1. rhombohedral IGZO (ZnInGaO4) (R3m, No. 160), La_{Zn}, ordered structure, +1 charge state: DFT (r2SCAN) minimum principal value of the onsite force-constant tensor Φ_ii of the lanthanum atom 14.0 eV/Å², La self-force constant in the principal direction of intermediate stiffness 14.0 eV/Å², on-site force constant of La along the stiffest direction 21.9 eV/Å²